transition-state theory on rev-vdW-DF2//r²SCAN+rVV10 predicts that H2O adsorbed on a full inhibitor layer of benzenethiol (bound by PhSH → C6H5S* + ½ H2; 2.0 per nm²) on bare tungsten(110) (1.48 nm² periodic slab, gas held at 10 Pa) (remark: r2SCAN+rVV10 missed its lab check on layers' densities and losses) has a log10 of the equilibrium fractional coverage by the intact molecule, ignoring reactions (250 °C) of -8.1. transition-state theory on ωB97M-V//r²SCAN+rVV10 predicts that tricarbonyl(trimethylenemethane)ruthenium adsorbed on a full inhibitor layer of (dimethylamino)trimethylsilane (bound by SiMe3(NMe2) + H* → SiC3H9* + C2H7N; 3.1 per nm²) on hydroxyl-covered (-111) face of monoclinic-phase HfO2 with 2.3 singly coordinated and 2.3 bridging OH species per nm² (1.31 nm² periodic slab, gas held at 10 Pa) (remark: not checked against measurements; with estimated vibrations) has a log10 of the equilibrium fractional coverage by the intact molecule, ignoring reactions (250 °C) of -9.8. transition-state theory on optB88-vdW//r²SCAN+rVV10 gives triisobutylaluminium adsorbed on a full inhibitor layer of (dimethylamino)trimethylsilane (bound by SiMe3(NMe2) + H* → SiC3H9* + C2H7N; 2.8 per nm²), less one molecule per cell, on OH-terminated amorphous SiO2 (4.1 OH nm⁻²) (1.45 nm² periodic slab, gas held at 10 Pa) (remark: not checked against measurements; one patch of a glass that a learned potential made; the slab has a lower form; with estimated vibrations) a log10 of the equilibrium fractional coverage by the intact molecule, ignoring reactions (250 °C) of -4.1. transition-state theory on r²SCAN+rVV10 gives Mo(CO)6 adsorbed on a full inhibitor layer of 1,2,4-triazole (bound by triazole → C2H2N3* + ½ H2; 5.6 per nm²) on clean TiN(100) surface (1.78 nm² periodic slab, gas held at 10 Pa) (remark: not checked against measurements; with estimated vibrations) a log10 of the equilibrium fractional coverage by the intact molecule, ignoring reactions (250 °C) of -6.9. transition-state theory on r²SCAN+rVV10 gives HfCl4 adsorbed on a full inhibitor layer of 1-hexene (bound by BuCHCH2 → C6H11* + ½ H2; 2.7 per nm²), less one molecule per cell, on bare copper(111) (1.48 nm² periodic slab, gas held at 10 Pa) (remark: not checked against measurements; the inhibitors move aside, over an unknown barrier; with estimated vibrations) a log10 of the equilibrium fractional coverage by the intact molecule, ignoring reactions (250 °C) of 0.0. transition-state theory on rev-vdW-DF2//r²SCAN+rVV10 predicts that dimethylbis(methylcyclopentadienyl)hafnium adsorbed on a full inhibitor layer of (dimethylamino)trimethylsilane (bound by SiMe3(NMe2) → SiC5H14N* + ½ H2; 1.9 per nm²) on bare ruthenium(0001) (1.57 nm² periodic slab, gas held at 10 Pa) (remark: not checked against measurements; with estimated vibrations) has a log10 of the equilibrium fractional coverage by the intact molecule, ignoring reactions (250 °C) of -9.1.